Relaxed structures from a DFT study of CH3 adsorbed on Ru(10-15) precovered with 5.9 C2H5 per nm²

They can include metastable forms and reference structures, such as a clean host or a free molecule. Learned potentials proposed many of the starting structures, and made any amorphous part.

A slab (C17H43Ru80), relaxed in rev-vdW-DF2 with the first 40 atoms held:
140
Lattice="12.5651 0 0 -1.1695 10.7792 0 0 0 25" pbc="T T F"
Ru 6.883 0.747 6
Ru 6.591 3.442 6
Ru 6.299 6.136 6
Ru 6.006 8.831 6
Ru 0.308 0.034 6.134
Ru 0.016 2.728 6.134
Ru -0.276 5.423 6.134
Ru -0.569 8.118 6.134
Ru 4.544 1.856 6.803
Ru 4.252 4.551 6.803
Ru 3.96 7.246 6.803
Ru 3.667 9.941 6.803
Ru 10.535 1.143 6.937
Ru 10.242 3.838 6.937
Ru 9.95 6.533 6.937
Ru 9.657 9.227 6.937
Ru 2.498 0.271 7.607
Ru 2.205 2.966 7.607
Ru 1.913 5.661 7.607
Ru 1.621 8.355 7.607
Ru 8.196 2.252 7.741
Ru 7.903 4.947 7.741
Ru 7.611 7.642 7.741
Ru 7.318 10.337 7.741
Ru 0.159 1.381 8.411
Ru -0.134 4.075 8.411
Ru -0.426 6.77 8.411
Ru -0.718 9.465 8.411
Ru 6.149 0.667 8.544
Ru 5.857 3.362 8.544
Ru 5.564 6.057 8.544
Ru 5.272 8.752 8.544
Ru 10.385 2.49 9.214
Ru 10.092 5.185 9.214
Ru 9.8 7.88 9.214
Ru 9.508 10.574 9.214
Ru 3.81 1.777 9.348
Ru 3.518 4.471 9.348
Ru 3.225 7.166 9.348
Ru 2.933 9.861 9.348
Ru 8.34 0.902 10.01
Ru 8.047 3.6 10.006
Ru 7.751 6.294 10.002
Ru 7.482 8.988 10.006
Ru 1.757 0.189 10.12
Ru 1.482 2.889 10.127
Ru 1.185 5.584 10.13
Ru 0.896 8.277 10.126
Ru 5.985 2.003 10.807
Ru 5.703 4.714 10.797
Ru 5.414 7.398 10.776
Ru 5.119 10.111 10.773
Ru 11.965 1.325 10.925
Ru 11.39 6.721 10.918
Ru 11.106 9.368 10.911
Ru 11.681 3.97 10.95
Ru 3.901 0.417 11.593
Ru 3.654 3.103 11.644
Ru 3.349 5.808 11.614
Ru 9.61 2.387 11.724
Ru 9.35 5.115 11.676
Ru 9.053 7.788 11.719
Ru 3.062 8.519 11.661
Ru 8.751 10.487 11.702
Ru 1.584 1.498 12.311
Ru 0.996 6.947 12.321
Ru 0.706 9.594 12.325
Ru 1.254 4.236 12.37
Ru 7.543 0.843 12.473
Ru 7.261 3.498 12.455
Ru 7.003 6.191 12.494
Ru 6.704 8.932 12.461
Ru 11.551 5.431 13.062
Ru 10.978 10.686 13.055
Ru 11.928 2.651 13.168
Ru 5.328 1.907 13.35
Ru 4.981 4.606 13.296
Ru 4.654 7.339 13.293
Ru 11.368 8.047 13.309
Ru 4.463 9.957 13.311
H 1.587 4.173 14.277
H 6.957 8.925 14.308
H 9.508 4.968 14.409
C 7.709 6.166 14.529
H 2.185 1.657 14.602
C 0.815 3.379 14.618
H 8.071 3.989 14.591
H 3.458 4.946 14.587
H 2.809 6.526 14.589
H 8.31 7.084 14.641
H 1.501 9.852 14.601
H 4.095 1.098 14.732
H 9.856 1.727 14.715
C 5.829 8.97 14.653
C 3.777 6.019 14.784
H 5.628 7.845 14.838
C 4.589 0.097 14.935
C 10.782 2.278 14.935
C 8.526 4.954 14.912
H 11.419 5.529 14.937
H 11.335 10.656 14.895
H 5.869 4.193 14.972
C 11.548 6.68 15.027
C 11.026 9.531 14.967
C 5.568 3.094 15.131
H 8.875 9.876 15.09
H 6.837 6.266 15.196
C 1.63 2.297 15.318
H 10.525 3.255 15.371
H 0.245 3.959 15.36
C 2.274 9.968 15.388
H 1.098 6.424 15.483
H 4.582 3.122 15.629
H 10.61 6.909 15.561
H 2.631 8.955 15.628
H -0.705 9.216 15.611
H 11.373 1.716 15.676
H 7.564 2.323 15.694
C 9.693 9.481 15.711
H 5.271 0.265 15.775
H 0.978 1.631 15.904
H 2.383 2.727 16.009
H 8.693 4.864 16.005
C 0.188 6.814 15.959
H 9.427 8.451 15.997
C 6.025 9.496 16.082
H 6.377 10.538 16.06
C 6.601 2.587 16.151
C 4.193 6.176 16.245
H 0.39 7.857 16.244
H 1.773 10.378 16.287
H 5.218 5.826 16.444
H 4.138 7.229 16.559
H 6.769 8.894 16.631
H 5.083 9.46 16.647
H 9.728 10.08 16.64
H 6.211 1.693 16.656
H 6.791 3.34 16.937
H 3.519 5.606 16.91
H 0.033 6.247 16.896

A slab (C17H43Ru80), relaxed in rev-vdW-DF2 with the first 40 atoms held:
140
Lattice="12.5651 0 0 -1.1695 10.7792 0 0 0 25" pbc="T T F"
Ru 6.883 0.747 6
Ru 6.591 3.442 6
Ru 6.299 6.136 6
Ru 6.006 8.831 6
Ru 0.308 0.034 6.134
Ru 0.016 2.728 6.134
Ru -0.276 5.423 6.134
Ru -0.569 8.118 6.134
Ru 4.544 1.856 6.803
Ru 4.252 4.551 6.803
Ru 3.96 7.246 6.803
Ru 3.667 9.941 6.803
Ru 10.535 1.143 6.937
Ru 10.242 3.838 6.937
Ru 9.95 6.533 6.937
Ru 9.657 9.227 6.937
Ru 2.498 0.271 7.607
Ru 2.205 2.966 7.607
Ru 1.913 5.661 7.607
Ru 1.621 8.355 7.607
Ru 8.196 2.252 7.741
Ru 7.903 4.947 7.741
Ru 7.611 7.642 7.741
Ru 7.318 10.337 7.741
Ru 0.159 1.381 8.411
Ru -0.134 4.075 8.411
Ru -0.426 6.77 8.411
Ru -0.718 9.465 8.411
Ru 6.149 0.667 8.544
Ru 5.857 3.362 8.544
Ru 5.564 6.057 8.544
Ru 5.272 8.752 8.544
Ru 10.385 2.49 9.214
Ru 10.092 5.185 9.214
Ru 9.8 7.88 9.214
Ru 9.508 10.574 9.214
Ru 3.81 1.777 9.348
Ru 3.518 4.471 9.348
Ru 3.225 7.166 9.348
Ru 2.933 9.861 9.348
Ru 8.34 0.898 10.006
Ru 8.058 3.606 9.995
Ru 7.746 6.275 10.011
Ru 7.47 8.995 10.005
Ru 1.759 0.198 10.119
Ru 1.482 2.894 10.13
Ru 1.188 5.586 10.131
Ru 0.898 8.278 10.125
Ru 5.995 1.996 10.79
Ru 5.696 4.701 10.768
Ru 5.406 7.386 10.797
Ru 5.113 10.108 10.8
Ru 11.966 1.325 10.918
Ru 11.683 3.973 10.937
Ru 11.4 6.736 10.913
Ru 11.107 9.366 10.915
Ru 3.905 0.419 11.594
Ru 3.352 5.81 11.631
Ru 9.614 2.381 11.715
Ru 3.645 3.119 11.658
Ru 9.355 5.098 11.706
Ru 9.041 7.77 11.718
Ru 3.072 8.534 11.655
Ru 8.756 10.497 11.702
Ru 1.576 1.517 12.308
Ru 1.017 6.963 12.322
Ru 0.72 9.599 12.317
Ru 1.236 4.247 12.37
Ru 6.686 8.902 12.445
Ru 7.575 0.784 12.46
Ru 7.288 3.499 12.455
Ru 7.016 6.265 12.48
Ru 11.506 5.439 13.049
Ru 10.982 10.693 13.056
Ru 11.905 2.662 13.16
Ru 5.366 1.979 13.279
Ru 4.985 4.608 13.294
Ru 4.667 7.357 13.326
Ru 11.441 8.072 13.335
Ru 4.406 9.989 13.384
H 9.159 7.659 13.792
C 8.061 7.399 13.997
H 7.635 3.549 14.281
H 1.429 4.313 14.289
H 7.653 8.411 14.283
H 1.399 10.613 14.512
H 2.257 1.916 14.632
C 6.548 3.219 14.614
C 0.721 3.46 14.626
H 3.045 4.975 14.598
H 9.894 1.595 14.714
H 3.343 6.656 14.721
H 4.278 1.5 14.782
C 3.881 5.66 14.829
H -1.038 10.737 14.837
C 4.634 0.406 14.906
C 10.705 2.314 14.9
H 6.095 4.248 14.864
H 11.358 5.554 14.924
H 5.629 7.809 14.918
C 11.617 6.685 15.018
C 11.259 9.605 14.982
H 8.694 5.624 15.084
C 5.173 8.854 15.12
H 10.259 3.287 15.169
H 6.113 9.425 15.238
C 1.608 2.456 15.345
H 1.212 6.471 15.286
C 8.076 6.519 15.257
H 2.332 9.344 15.305
C 2.182 10.431 15.27
H 0.105 4.007 15.355
H 9.107 9.79 15.366
H 7.067 6.176 15.523
H -0.389 9.335 15.527
H 10.741 6.981 15.618
H 11.324 1.962 15.742
H 5.314 0.459 15.766
H 1.009 1.708 15.887
H 7.409 1.655 15.859
C 0.322 6.752 15.869
C 10.041 9.575 15.907
C 6.865 2.604 15.986
H 2.28 2.947 16.076
H 8.482 7.062 16.129
C 4.343 5.449 16.27
H 0.491 7.769 16.253
H 1.787 10.751 16.254
H 9.936 8.598 16.401
H 5.941 2.401 16.547
H 4.516 4.379 16.464
H 5.27 5.984 16.519
H 3.566 8.148 16.459
C 4.498 8.729 16.488
H 7.492 3.276 16.596
H 0.266 6.08 16.746
H 10.135 10.33 16.707
H 4.26 9.711 16.919
H 3.572 5.784 16.987
H 5.175 8.228 17.201

A slab (C17H43Ru80), relaxed in rev-vdW-DF2 with the first 40 atoms held:
140
Lattice="12.5651 0 0 -1.1695 10.7792 0 0 0 25" pbc="T T F"
Ru 6.883 0.747 6
Ru 6.591 3.442 6
Ru 6.299 6.136 6
Ru 6.006 8.831 6
Ru 0.308 0.034 6.134
Ru 0.016 2.728 6.134
Ru -0.276 5.423 6.134
Ru -0.569 8.118 6.134
Ru 4.544 1.856 6.803
Ru 4.252 4.551 6.803
Ru 3.96 7.246 6.803
Ru 3.667 9.941 6.803
Ru 10.535 1.143 6.937
Ru 10.242 3.838 6.937
Ru 9.95 6.533 6.937
Ru 9.657 9.227 6.937
Ru 2.498 0.271 7.607
Ru 2.205 2.966 7.607
Ru 1.913 5.661 7.607
Ru 1.621 8.355 7.607
Ru 8.196 2.252 7.741
Ru 7.903 4.947 7.741
Ru 7.611 7.642 7.741
Ru 7.318 10.337 7.741
Ru 0.159 1.381 8.411
Ru -0.134 4.075 8.411
Ru -0.426 6.77 8.411
Ru -0.718 9.465 8.411
Ru 6.149 0.667 8.544
Ru 5.857 3.362 8.544
Ru 5.564 6.057 8.544
Ru 5.272 8.752 8.544
Ru 10.385 2.49 9.214
Ru 10.092 5.185 9.214
Ru 9.8 7.88 9.214
Ru 9.508 10.574 9.214
Ru 3.81 1.777 9.348
Ru 3.518 4.471 9.348
Ru 3.225 7.166 9.348
Ru 2.933 9.861 9.348
Ru 8.352 0.913 10.014
Ru 8.044 3.585 10.013
Ru 7.762 6.303 10.012
Ru 7.467 8.979 10.011
Ru 1.775 0.186 10.108
Ru 1.486 2.887 10.111
Ru 1.191 5.583 10.121
Ru 0.886 8.27 10.12
Ru 5.984 2.003 10.76
Ru 5.703 4.695 10.796
Ru 5.399 7.415 10.814
Ru 5.118 10.087 10.789
Ru 11.976 1.29 10.941
Ru 11.687 4.009 10.944
Ru 11.381 6.694 10.918
Ru 11.073 9.398 10.932
Ru 3.95 0.424 11.628
Ru 3.655 3.114 11.625
Ru 3.031 8.509 11.596
Ru 9.652 2.404 11.706
Ru 9.326 5.084 11.732
Ru 3.357 5.842 11.653
Ru 9.077 7.809 11.709
Ru 8.742 10.477 11.708
Ru 1.581 1.543 12.312
Ru 1.327 4.234 12.3
Ru 0.989 6.904 12.321
Ru 0.666 9.583 12.331
Ru 7.55 0.824 12.489
Ru 7.296 3.555 12.485
Ru 6.962 6.203 12.452
Ru 6.708 8.882 12.469
Ru 12.23 0.019 13.146
Ru 11.868 2.693 13.089
Ru 11.298 7.944 13.147
Ru 11.717 5.276 13.167
Ru 5.258 1.931 13.26
Ru 4.959 4.662 13.324
Ru 4.496 10.057 13.269
Ru 4.647 7.286 13.384
H 9.453 5.032 13.747
C 8.36 4.717 13.962
H 2.148 1.114 14.071
H 1.064 10.117 14.159
C 1.48 0.2 14.326
H 7.925 5.709 14.285
H 7.917 0.84 14.371
H 1.598 8.037 14.496
H 7.439 9.157 14.643
C 7.149 0.026 14.703
H 10.059 0.588 14.694
H 3.435 2.251 14.699
H 3.354 9.678 14.734
H 3.716 3.936 14.819
C 11.071 0.234 14.914
C 4.276 2.953 14.874
H 5.884 5.139 14.936
C 3.688 8.57 14.881
H 9.14 2.971 14.996
H 11.72 2.996 15.034
C 11.961 4.118 14.992
C 5.417 6.182 15.125
C 8.454 3.807 15.199
C 11.285 7.599 15.229
H 1.542 3.864 15.271
H 6.354 6.754 15.263
C 2.375 7.883 15.267
H 9.845 9.994 15.327
H 2.497 6.798 15.378
H 9.131 7.972 15.431
C 6.821 9.725 15.38
H 6.586 0.605 15.456
H 7.479 3.372 15.457
H 11.088 4.526 15.537
H -0.886 8.593 15.512
H -0.537 6.865 15.576
H 11.531 0.889 15.667
C 0.682 4.31 15.794
H 9.614 6.303 15.753
H 4.347 8.624 15.757
C 1.438 0.316 15.857
H 0.904 5.377 15.942
C 9.924 7.35 15.871
H 6.196 8.996 15.912
H 8.824 4.354 16.086
H 7.539 10.149 16.103
H 0.983 1.271 16.157
H 1.981 8.276 16.225
H 2.457 0.282 16.282
C 4.853 2.74 16.271
H -0.316 10.285 16.316
H 5.147 1.689 16.419
H 3.772 5.474 16.413
H 5.735 3.362 16.476
C 4.7 6.06 16.471
H 0.615 3.845 16.797
H 4.44 7.044 16.886
H 4.101 2.974 17.047
H 9.948 7.564 16.957
H 5.353 5.568 17.212

A slab (C17H43Ru80), relaxed in rev-vdW-DF2 with the first 40 atoms held:
140
Lattice="12.5651 0 0 -1.1695 10.7792 0 0 0 25" pbc="T T F"
Ru 6.883 0.747 6
Ru 6.591 3.442 6
Ru 6.299 6.136 6
Ru 6.006 8.831 6
Ru 0.308 0.034 6.134
Ru 0.016 2.728 6.134
Ru -0.276 5.423 6.134
Ru -0.569 8.118 6.134
Ru 4.544 1.856 6.803
Ru 4.252 4.551 6.803
Ru 3.96 7.246 6.803
Ru 3.667 9.941 6.803
Ru 10.535 1.143 6.937
Ru 10.242 3.838 6.937
Ru 9.95 6.533 6.937
Ru 9.657 9.227 6.937
Ru 2.498 0.271 7.607
Ru 2.205 2.966 7.607
Ru 1.913 5.661 7.607
Ru 1.621 8.355 7.607
Ru 8.196 2.252 7.741
Ru 7.903 4.947 7.741
Ru 7.611 7.642 7.741
Ru 7.318 10.337 7.741
Ru 0.159 1.381 8.411
Ru -0.134 4.075 8.411
Ru -0.426 6.77 8.411
Ru -0.718 9.465 8.411
Ru 6.149 0.667 8.544
Ru 5.857 3.362 8.544
Ru 5.564 6.057 8.544
Ru 5.272 8.752 8.544
Ru 10.385 2.49 9.214
Ru 10.092 5.185 9.214
Ru 9.8 7.88 9.214
Ru 9.508 10.574 9.214
Ru 3.81 1.777 9.348
Ru 3.518 4.471 9.348
Ru 3.225 7.166 9.348
Ru 2.933 9.861 9.348
Ru 8.33 0.889 10.019
Ru 8.053 3.61 10.01
Ru 7.768 6.296 10.025
Ru 7.482 8.982 10.016
Ru 1.764 0.184 10.107
Ru 1.487 2.892 10.113
Ru 1.16 5.585 10.112
Ru 0.894 8.274 10.119
Ru 5.993 1.999 10.796
Ru 5.694 4.71 10.813
Ru 5.404 7.397 10.787
Ru 5.107 10.085 10.792
Ru 11.676 3.993 10.943
Ru 11.363 6.703 10.903
Ru 11.097 9.389 10.925
Ru 11.985 1.327 10.966
Ru 3.935 0.423 11.606
Ru 3.65 3.149 11.649
Ru 3.313 5.811 11.578
Ru 9.617 2.381 11.719
Ru 9.37 5.102 11.699
Ru 3.05 8.51 11.654
Ru 8.785 10.503 11.683
Ru 9.002 7.778 11.834
Ru 1.626 1.541 12.298
Ru 1.304 4.222 12.316
Ru 0.939 6.918 12.325
Ru 0.695 9.618 12.318
Ru 7.269 3.496 12.449
Ru 6.723 8.911 12.446
Ru 7.579 0.862 12.489
Ru 6.936 6.187 12.486
Ru 11.599 5.279 13.126
Ru 11.047 10.775 13.091
Ru 12.043 2.599 13.241
Ru 11.339 8.061 13.154
Ru 5.239 1.964 13.325
Ru 4.668 7.368 13.293
Ru 4.366 9.996 13.333
Ru 4.951 4.592 13.379
H 9.717 2.268 13.788
C 8.496 8.092 13.926
C 8.611 2.036 13.989
H 8.225 3.076 14.239
H 7.693 8.888 14.156
H 9.369 8.669 14.311
H 1.83 5.094 14.429
H 2.23 10.49 14.449
H 3.804 1.36 14.49
H 7.352 6.248 14.51
H 3.367 6.763 14.57
C 4.281 0.331 14.721
C 3.861 5.752 14.829
H 9.119 6.195 14.755
C 8.254 6.867 14.798
H 6.127 2.446 14.936
H 11.79 0.118 14.973
C 12.109 1.229 15.011
C 5.144 8.538 15.036
H 5.328 9.669 15.032
C 5.751 3.533 15.115
H -0.132 3.622 15.15
C 11.804 4.544 15.102
H 9.15 0.283 15.165
H 2.825 3.82 15.157
H 6.731 4.036 15.206
C 2.632 4.901 15.172
C 8.591 1.222 15.295
H 1.169 7.31 15.329
C -0.863 8.114 15.266
H 6.119 8.172 15.389
H 1.651 0.886 15.452
H 11.213 1.649 15.502
H 9.737 3.919 15.541
H -0.067 5.316 15.48
H 1.082 9.07 15.475
H 7.565 0.954 15.586
H 11.181 7.206 15.618
H 4.464 5.947 15.727
H 11.155 8.975 15.688
C 0.578 8.134 15.762
H 4.388 8.351 15.811
C 0.757 1.299 15.94
H 8.051 7.129 15.855
C 10.598 4.398 16.029
H 9.043 1.78 16.135
C 4.564 0.233 16.218
H 0.986 2.337 16.23
H 2.229 5.163 16.168
H 10.259 5.378 16.398
H 5.545 0.638 16.506
H 4.123 3.006 16.512
C 5.108 3.49 16.502
H 3.359 9.965 16.548
H 3.8 0.775 16.802
H 0.586 0.727 16.871
H 10.852 3.795 16.921
H 4.985 4.501 16.915
H 0.637 8.048 16.865
H 5.752 2.937 17.207

A slab (C17H43Ru80), relaxed in rev-vdW-DF2 with the first 40 atoms held:
140
Lattice="12.5651 0 0 -1.1695 10.7792 0 0 0 25" pbc="T T F"
Ru 6.883 0.747 6
Ru 6.591 3.442 6
Ru 6.299 6.136 6
Ru 6.006 8.831 6
Ru 0.308 0.034 6.134
Ru 0.016 2.728 6.134
Ru -0.276 5.423 6.134
Ru -0.569 8.118 6.134
Ru 4.544 1.856 6.803
Ru 4.252 4.551 6.803
Ru 3.96 7.246 6.803
Ru 3.667 9.941 6.803
Ru 10.535 1.143 6.937
Ru 10.242 3.838 6.937
Ru 9.95 6.533 6.937
Ru 9.657 9.227 6.937
Ru 2.498 0.271 7.607
Ru 2.205 2.966 7.607
Ru 1.913 5.661 7.607
Ru 1.621 8.355 7.607
Ru 8.196 2.252 7.741
Ru 7.903 4.947 7.741
Ru 7.611 7.642 7.741
Ru 7.318 10.337 7.741
Ru 0.159 1.381 8.411
Ru -0.134 4.075 8.411
Ru -0.426 6.77 8.411
Ru -0.718 9.465 8.411
Ru 6.149 0.667 8.544
Ru 5.857 3.362 8.544
Ru 5.564 6.057 8.544
Ru 5.272 8.752 8.544
Ru 10.385 2.49 9.214
Ru 10.092 5.185 9.214
Ru 9.8 7.88 9.214
Ru 9.508 10.574 9.214
Ru 3.81 1.777 9.348
Ru 3.518 4.471 9.348
Ru 3.225 7.166 9.348
Ru 2.933 9.861 9.348
Ru 8.349 0.899 10.015
Ru 8.043 3.598 10.015
Ru 7.754 6.299 10.007
Ru 7.475 8.991 10.023
Ru 1.771 0.202 10.11
Ru 1.479 2.885 10.117
Ru 1.187 5.59 10.109
Ru 0.895 8.275 10.133
Ru 5.698 4.702 10.739
Ru 6.002 2.005 10.762
Ru 5.421 7.416 10.784
Ru 5.109 10.097 10.791
Ru 11.954 1.29 10.905
Ru 11.691 3.991 10.925
Ru 11.412 6.7 10.956
Ru 11.069 9.37 10.96
Ru 3.94 0.41 11.615
Ru 3.65 3.16 11.637
Ru 3.058 8.542 11.639
Ru 9.646 2.413 11.697
Ru 9.309 5.095 11.744
Ru 3.36 5.802 11.651
Ru 9.042 7.802 11.729
Ru 8.709 10.501 11.791
Ru 1.55 1.576 12.333
Ru 1.317 4.23 12.303
Ru 0.679 9.659 12.328
Ru 7.564 0.847 12.449
Ru 0.983 6.95 12.419
Ru 7.231 3.588 12.501
Ru 6.888 6.189 12.492
Ru 6.674 8.889 12.457
Ru 12.188 0.002 13.109
Ru 11.915 2.744 13.109
Ru 11.627 5.29 13.095
Ru 5.267 1.919 13.204
Ru 4.67 7.376 13.232
Ru 11.274 8.009 13.165
Ru 4.917 4.612 13.343
Ru 4.524 10.03 13.451
H 9.351 5.163 13.759
C 9.874 0.067 13.918
C 8.279 4.778 13.979
H 9.217 0.928 14.196
H 1.036 10.2 14.241
H 7.771 5.727 14.347
C 1.34 0.157 14.403
H 1.897 1.15 14.352
H 10.846 0.423 14.455
C 0.655 7.228 14.526
H 8.973 7.711 14.473
H 8.378 9.964 14.482
H -0.197 7.964 14.764
H 5.969 1.917 14.911
H 9.127 3.02 14.924
C 9.971 7.954 14.876
C 11.971 3.662 15.017
H 0.314 6.292 15.004
H 2.21 8.706 14.954
C 5.74 0.767 15.068
H 11.479 4.69 15.063
H 4.873 7.489 15.075
C 5.014 8.654 15.117
C 8.449 3.845 15.189
H 1.469 4.348 15.196
H 9.939 9.011 15.183
H 3.479 5.225 15.347
H 2.65 7.035 15.332
H 7.173 8.364 15.266
C 4.327 4.519 15.366
C 1.822 7.759 15.353
H 7.493 3.405 15.495
H 3.9 3.519 15.55
H 6.701 0.526 15.55
H 3.65 1.075 15.624
H 11.233 3.05 15.575
C 0.739 3.742 15.756
H 4.181 8.901 15.795
H 1.189 2.747 15.886
H 10.292 6.025 15.876
C 6.344 8.778 15.86
C -0.259 10.748 15.87
H -0.717 9.76 16.024
C 4.588 0.719 16.073
H 8.872 4.378 16.06
C 10.274 7.1 16.101
H 6.597 9.821 16.102
H 0.167 0.726 16.159
H 5.941 5.763 16.198
H 1.532 7.911 16.412
H 3.239 10.477 16.444
C 5.316 4.895 16.464
H 1.766 0.052 16.563
H 11.241 7.352 16.567
H 5.997 4.065 16.7
H 0.631 4.188 16.763
H 6.317 8.222 16.816
H 9.496 7.253 16.872
H 4.797 1.355 16.953
H 4.787 5.151 17.4

A slab (C16H40Ru80), relaxed in rev-vdW-DF2 with the first 40 atoms held:
136
Lattice="12.5651 0 0 -1.1695 10.7792 0 0 0 25" pbc="T T F"
Ru 6.883 0.747 6
Ru 6.591 3.442 6
Ru 6.299 6.136 6
Ru 6.006 8.831 6
Ru 0.308 0.034 6.134
Ru 0.016 2.728 6.134
Ru -0.276 5.423 6.134
Ru -0.569 8.118 6.134
Ru 4.544 1.856 6.803
Ru 4.252 4.551 6.803
Ru 3.96 7.246 6.803
Ru 3.667 9.941 6.803
Ru 10.535 1.143 6.937
Ru 10.242 3.838 6.937
Ru 9.95 6.533 6.937
Ru 9.657 9.227 6.937
Ru 2.498 0.271 7.607
Ru 2.205 2.966 7.607
Ru 1.913 5.661 7.607
Ru 1.621 8.355 7.607
Ru 8.196 2.252 7.741
Ru 7.903 4.947 7.741
Ru 7.611 7.642 7.741
Ru 7.318 10.337 7.741
Ru 0.159 1.381 8.411
Ru -0.134 4.075 8.411
Ru -0.426 6.77 8.411
Ru -0.718 9.465 8.411
Ru 6.149 0.667 8.544
Ru 5.857 3.362 8.544
Ru 5.564 6.057 8.544
Ru 5.272 8.752 8.544
Ru 10.385 2.49 9.214
Ru 10.092 5.185 9.214
Ru 9.8 7.88 9.214
Ru 9.508 10.574 9.214
Ru 3.81 1.777 9.348
Ru 3.518 4.471 9.348
Ru 3.225 7.166 9.348
Ru 2.933 9.861 9.348
Ru 8.339 0.903 10.011
Ru 8.05 3.597 10.009
Ru 7.749 6.294 10.003
Ru 7.482 8.987 10.008
Ru 1.758 0.189 10.118
Ru 1.482 2.89 10.127
Ru 1.185 5.585 10.132
Ru 0.895 8.277 10.124
Ru 5.986 2.001 10.811
Ru 5.701 4.715 10.8
Ru 5.416 7.398 10.778
Ru 5.12 10.109 10.775
Ru 11.96 1.313 10.911
Ru 11.674 3.981 10.933
Ru 11.39 6.72 10.915
Ru 11.106 9.371 10.908
Ru 3.901 0.418 11.595
Ru 3.651 3.1 11.643
Ru 3.346 5.805 11.613
Ru 9.608 2.388 11.736
Ru 9.345 5.116 11.681
Ru 9.054 7.788 11.719
Ru 3.058 8.517 11.663
Ru 8.746 10.489 11.712
Ru 1.573 1.5 12.307
Ru 0.994 6.949 12.32
Ru 0.705 9.595 12.323
Ru 1.241 4.24 12.367
Ru 7.546 0.841 12.478
Ru 7.259 3.498 12.46
Ru 7.008 6.18 12.499
Ru 6.705 8.927 12.463
Ru 11.899 2.665 13.103
Ru 11.545 5.43 13.056
Ru 10.977 10.692 13.056
Ru 4.97 4.6 13.297
Ru 4.652 7.334 13.292
Ru 11.36 8.056 13.295
Ru 4.461 9.948 13.31
Ru 5.318 1.899 13.352
H 6.955 8.908 14.313
H 1.422 4.157 14.389
H 9.504 4.83 14.471
C 7.733 6.098 14.528
H 2.152 1.628 14.632
C 0.714 3.293 14.642
H 8.025 3.904 14.561
H 3.418 4.946 14.567
H 2.802 6.538 14.575
H 8.37 6.992 14.639
H 1.49 9.825 14.597
H 4.08 1.075 14.732
C 5.826 8.951 14.653
C 3.758 6.01 14.773
H 5.63 7.822 14.836
C 4.576 0.075 14.933
C 8.499 4.849 14.92
H 11.393 5.516 14.926
H 11.223 10.7 14.902
H 5.832 4.179 14.986
C 11.519 6.67 15.01
C 10.978 9.549 14.958
C 5.517 3.084 15.139
H 8.826 9.852 15.093
H 6.865 6.235 15.194
C 1.552 2.229 15.346
H 0.028 3.779 15.361
C 2.264 9.941 15.383
H 1.069 6.445 15.487
H 10.574 6.897 15.533
H 4.519 3.119 15.612
H 2.624 8.928 15.618
H -0.74 9.263 15.598
H 7.487 2.284 15.746
C 9.649 9.461 15.708
H 5.258 0.242 15.773
H 0.914 1.523 15.896
H 8.604 4.731 16.018
C 0.147 6.816 15.956
H 9.401 8.423 15.982
H 2.268 2.675 16.065
C 6.008 9.474 16.085
H 6.353 10.518 16.067
C 6.521 2.57 16.184
C 4.174 6.157 16.236
H 0.327 7.86 16.249
H 1.763 10.346 16.284
H 5.2 5.811 16.433
H 4.114 7.209 16.556
H 6.753 8.876 16.638
H 5.062 9.43 16.643
H 9.679 10.047 16.645
H 6.106 1.688 16.692
H 3.502 5.581 16.898
H -0.007 6.24 16.887
H 6.71 3.328 16.966
